DFT results

Task: estimate the DFT-r2SCAN result for rhombohedral InS in R3m, #160 (remark: signs depend on the cell's orientation).
Answer: second harmonic generation (SHG) coefficient d33 -96.7 pm/V, second harmonic generation (SHG) coefficient d31 -37.3 pm/V and second harmonic generation (SHG) coefficient d22 -16.8 pm/V

Task: estimate the DFT-r2SCAN result for cubic VIr₃ in Pm3̄m, #221 (at 600 K).
Answer: size of cubic forces relative to harmonic forces in per cent for classical thermal motion 20, percent of heat-carrying phonon scattering due to four-phonon processes 22 and percentage of lattice thermal conductivity from wave-like tunnelling 4